DFT-PBEsol predicts that tetragonal CoAgCu3 (space group I4mm, #107) has a density of states within about 0.2 eV of the Fermi level of 0.679 states/eV per atom, a spin polarisation near the Fermi level of -59.78 % and a largest spin moment on one atom of 1.571 μB. DFT (LDA) predicts that rhombohedral Au2Bi2PNCl2 (space group R3m, #160) (at 4.5 GPa) has a density of states within about 0.2 eV of the Fermi level of 0.303 states/eV per atom.